Compound & Symmetry & Case & Functional & Remark & Quadrupole coupling eQVzz/h of ¹¹B [MHz] & Net spin on the atom (in its Voronoi cell) [electrons] \\
\hline
BN & F-43m & S on N's site next to a vacancy of N, charge +1, spin 1/2, about Cs symmetry, nucleus: B with 4 N at 1.55 to 1.57 Å, 2.45 Å from the atom with the most spin, mean of 2 alike & r2SCAN on HSE06 geometries & a lower, rearranged state exists & 0.27 & 0.009 \\